| crystal | space group | system | method | remark | result |
|---|---|---|---|---|---|
| alpha-quartz silica | P3₂21 | fluorine interstitial paired with a hydrogen interstitial, charge -1, spin 1/2, about C1 symmetry, nucleus: F with 1 Si at 1.70 Å, part of the defect, 2.55 Å from the atom with the most spin | r²SCAN on HSE06 geometries | this charge is never the stable one; in a test radical the isotropic part was over 25% off the all-electron value | isotropic part of the fluorine-19 hyperfine coupling 13.2 MHz; anisotropic ¹⁹F hyperfine constant b (A∥ = a + 2b) 23.4 MHz |
| diamond cubic Si | Fd-3m | Au on Si's site next to interstitial F, charge 0, spin 1, about Cs symmetry, nucleus: F with 1 Si at 1.62 Å, part of the defect, 3.01 Å from the atom with the most spin | DD-PBE0 on HSE06 geometries | the ground state is unsure | isotropic part of the fluorine-19 hyperfine coupling -4.82 MHz; anisotropic ¹⁹F hyperfine constant b (A∥ = a + 2b) -1.29 MHz; N↑ − N↓ in the atom's Voronoi cell 0.023 electrons |
| monoclinic HfO2 | P21/c | F on O's site next to F on O's site, charge -1, spin 1/2, on the O site with 3 Hf at a mean 2.08 Å and the O site with 3 Hf at a mean 2.08 Å, about C1 symmetry, nucleus: F with 3 Hf at 2.23 to 2.33 Å, 1 F at 2.28 Å and 2 O at 2.53 to 2.54 Å, part of the defect, 2.23 Å from the atom with the most spin | r²SCAN on HSE06 geometries | in a test radical the isotropic part was over 25% off the all-electron value | isotropic part of the fluorine-19 hyperfine coupling 19.1 MHz; anisotropic ¹⁹F hyperfine constant b (A∥ = a + 2b) 15.3 MHz |
| bixbyite indium oxide | Ia3̄ | substitutional fluorine on the oxygen site paired with substitutional magnesium on the indium site, charge +1, spin 1/2, on the In site with 6 O at a mean 2.18 Å, about C1 symmetry, nucleus: F with 1 Mg at 2.14 Å and 3 In at 2.23 to 2.42 Å, part of the defect, 3.02 Å from the atom with the most spin | DD-PBE0 on HSE06 geometries | - | isotropic part of the fluorine-19 hyperfine coupling -4.04 MHz; anisotropic ¹⁹F hyperfine constant b (A∥ = a + 2b) 5.27 MHz; N↑ − N↓ in the atom's Voronoi cell 0.001 electrons |
| beta-gallium oxide | - | substitutional fluorine on the oxygen site paired with substitutional nitrogen on the oxygen site, charge +1, spin 1/2, on the O site with 3 Ga at a mean 1.91 Å and the O site with 3 Ga at a mean 1.87 Å, about C1 symmetry, nucleus: F with 2 Ga at 1.92 to 2.17 Å, part of the defect, 2.89 Å from the atom with the most spin | r²SCAN on HSE06 geometries | in a test radical the isotropic part was over 25% off the all-electron value | isotropic part of the fluorine-19 hyperfine coupling -5.34 MHz; anisotropic ¹⁹F hyperfine constant b (A∥ = a + 2b) 6.31 MHz |
| α-Al2O3 | R-3c | F on O's site next to a vacancy of Al, charge -1, spin 1/2, about C1 symmetry, nucleus: F with 3 Al at 1.84 to 2.05 Å, part of the defect, 3.1 Å from the atom with the most spin | PBEsol on HSE06 geometries | in a test radical the isotropic part was over 25% off the all-electron value | isotropic part of the fluorine-19 hyperfine coupling -3.39 MHz; anisotropic ¹⁹F hyperfine constant b (A∥ = a + 2b) 1.82 MHz |
| 4H-silicon carbide | - | substitutional fluorine on the carbon site paired with a silicon monovacancy, 4H polytype, charge 0, spin 1/2, on the hexagonal site of C and the quasi-cubic site of Si, about C1 symmetry, nucleus: F with 2 Si at 1.89 to 1.94 Å, part of the defect, 3.48 Å from the atom with the most spin | DD-PBE0 on HSE06 geometries | - | isotropic part of the fluorine-19 hyperfine coupling -8.81 MHz; anisotropic ¹⁹F hyperfine constant b (A∥ = a + 2b) 1.28 MHz; N↑ − N↓ in the atom's Voronoi cell 0.002 electrons |
| HZO | Pc | substitutional fluorine on the oxygen site, polar orthorhombic phase, Hf and Zr in alternate (001) planes, charge 0, spin 1/2, on the O site with 1 Hf and 2 Zr at a mean 2.11 Å, about C1 symmetry, nucleus: F with 2 Zr at 2.20 to 2.30 Å, 1 Hf at 2.23 Å and 1 O at 2.47 Å, part of the defect, 2.2 Å from the atom with the most spin | PBEsol on HSE06 geometries | in a test radical the isotropic part was over 25% off the all-electron value | isotropic part of the fluorine-19 hyperfine coupling -1.09 MHz; anisotropic ¹⁹F hyperfine constant b (A∥ = a + 2b) 6.08 MHz |
| alpha-quartz germanium dioxide | P3₁21 | substitutional fluorine on the oxygen site, charge 0, spin 1/2, about C1 symmetry, nucleus: F with 1 Ge at 1.74 Å, part of the defect, 2.49 Å from the atom with the most spin | HSE06 | this charge is never the stable one; in a test radical the isotropic part was over 25% off the all-electron value | isotropic part of the fluorine-19 hyperfine coupling 716 MHz; anisotropic ¹⁹F hyperfine constant b (A∥ = a + 2b) 109 MHz |
| alpha-gallium nitride | - | gallium monovacancy paired with a fluorine interstitial, charge +1, spin 3/2, about C3v symmetry, nucleus: F with 1 N at 1.46 Å, part of the defect, 2.58 Å from the atom with the most spin | DD-PBE0 on HSE06 geometries | a state with opposed spins is lower; the ground state is unsure | isotropic part of the fluorine-19 hyperfine coupling 164 MHz; anisotropic ¹⁹F hyperfine constant b (A∥ = a + 2b) -11.9 MHz; N↑ − N↓ in the atom's Voronoi cell 0.070 electrons |